Calculated properties

Task: estimate the MACE-MPA-0 (machine-learned potential) result for the (11-20) surface of Sn2GeSTe2 [P3m1] (4.2 Å slab).
Answer: surface energy 0.12 J/m²

Q: What does PET-OMat-S (machine-learned potential) give for the (001) surface of ZnSb2 [Pa-3] (16.4 Å slab)?
A: The surface energy is 0.17 J/m².

Q: What does MACE-MPA-0 (machine-learned potential) give for the (100) surface of hafnia [Pca21] (10.5 Å slab)?
A: The surface energy is 2.53 J/m².

Task: estimate the DFT (PBEsol) result for the (010) surface of InGa2Sb3 [Cm] (20.2 Å slab) (remark: doubtful: it includes the strain energy of another functional's geometry).
Answer: surface energy 0.56 J/m²

Q: What does PW91 give for the (11-20) surface of ordered InP0.5Sb0.5 [R3m] (8.8 Å slab)?
A: The surface energy is 0.39 J/m².

Q: What does PBEsol+D3 give for the (110) surface of Sn2F3I [Cmcm] (4.1 Å slab)?
A: The surface energy is 0.29 J/m².

Task: estimate the DFT (PBEsol) result for the (110) surface of Al2MnCu [P4/mmm] (8.0 Å slab) (remark: doubtful: it includes the strain energy of another functional's geometry).
Answer: surface energy 1.78 J/m²

Q: What does rSCAN give for the (11-20) surface of Al2PSb [R3m] (10.3 Å film) (remark: doubtful: it includes the strain energy of another functional's geometry)?
A: The surface energy is 0.64 J/m².

Q: What does rigid-ion Morse (force field) give for the (110) surface of B3 magnesia (11.2 Å slab)?
A: The surface energy is 1.28 J/m².
Measurements on MgO (Fm-3m) find a mean surface energy of 1 J/m² (298 K, in vacuum).

Task: estimate the DFT (PBEsol) result for the (100) surface of AgCuIn4 [I422] (10.2 Å slab).
Answer: surface energy 0.71 J/m²

Task: estimate the PET-OMAD-S (machine-learned potential) result for the (100) surface of PtPdSi [I-4m2] (6.0 Å slab) (remark: doubtful).
Answer: surface energy 1.55 J/m²

Task: estimate the DFT (PBEsol) result for the (100) surface of ZrCuSiAs [P4/nmm] (7.3 Å slab).
Answer: surface energy 1.80 J/m²

Q: What does DFT (PBEsol) give for the (100) surface of ordered Ga0.4Al0.6Sb [Imm2] (6.5 Å slab)?
A: The surface energy is 0.64 J/m².

Q: What does Stillinger-Weber (force field) give for the (110) surface of zinc-blende mercuric sulfide (18.7 Å slab)?
A: The surface energy is 0.66 J/m².

Task: estimate the PET-OMAD-S (machine-learned potential) result for the (010) surface of TaW2Mo2 [Fmm2] (6.8 Å slab).
Answer: surface energy 3.16 J/m²

Task: estimate the MACE-MPA-0 (machine-learned potential) result for the (100) surface of Ru3RhCo2Al6 [P2/m] (6.2 Å slab).
Answer: surface energy 2.34 J/m²

Task: estimate the DFT (PBEsol) result for the (11-20) surface of titanium arsenide [P63/mmc] (9.0 Å slab).
Answer: surface energy 1.64 J/m²

Task: estimate the DFT (PBE) result for the (010) surface of Ge2N2O [Cmc21] (11.7 Å film).
Answer: surface energy 1.45 J/m²

Task: estimate the MACE-MPA-0 (machine-learned potential) result for the (001) surface of β-TaNO [P21/c] (7.7 Å slab).
Answer: surface energy 1.35 J/m²

Task: estimate the DFT (PBEsol) result for the (010) surface of monoclinic zirconium dioxide (10.4 Å slab).
Answer: surface energy 2.46 J/m²
As measured, ZrO2 (monoclinic, P21/c) has a mean surface energy of 3.4 J/m² (surface enthalpy, anhydrous surface, averaged over facets, calorimetry on nanoparticles).

Q: What does non-SCC DFTB+LJ (tight binding) give for the (10-10) surface of w-boron nitride [P63mc] (6.6 Å slab)?
A: The surface energy is -1.95 J/m².

Task: estimate the DFT (PBE) result for the (001) surface of rock-salt HfN [Fm-3m] (18.2 Å film).
Answer: surface energy 1.42 J/m²

Q: What does DFT (PBEsol) give for the (010) surface of YTlBr4 [Cmmm] (15.7 Å film)?
A: The surface energy is 0.03 J/m².

Task: estimate the DFT (PBEsol) result for the (010) surface of GaAl2AsSb2 [Imm2] (12.7 Å film).
Answer: surface energy 0.65 J/m²

Task: estimate the DFT (PBE) result for the (110) surface of CrAu4 [I4/m] (9.2 Å slab).
Answer: surface energy 1.02 J/m²

Q: What does EAM (force field) give for the (010) surface of AgAl3 [C2/m] (8.9 Å film)?
A: The surface energy is 1.09 J/m².

Q: What does PET-OMAD-S (machine-learned potential) give for the (001) surface of rock-salt yttrium antimonide [Fm-3m] (15.5 Å slab)?
A: The surface energy is 0.62 J/m².

Task: estimate the EAM (force field) result for the (100) surface of Fe3Co2Pt [P2/m] (12.6 Å slab).
Answer: surface energy 2.29 J/m²

Q: What does r2SCAN meta-GGA give for the (11-20) surface of 6R-calcium disilicide (5.8 Å slab) (remark: doubtful: it includes the strain energy of another functional's geometry)?
A: The surface energy is 0.88 J/m².

Q: What does PET-OMat-S (machine-learned potential) give for the (11-20) surface of TaAl [P-6m2] (7.3 Å film)?
A: The surface energy is 1.90 J/m².

Task: estimate the DFT (PBE) result for the (111) surface of copper (10.5 Å slab).
Answer: surface energy 1.33 J/m²
Experiment gives Cu (Fm-3m) a mean surface energy of 1.78 J/m².

Q: What does DFT-LDA give for the (100) surface of Au3In [Pmmn] (4.7 Å slab)?
A: The surface energy is 0.92 J/m².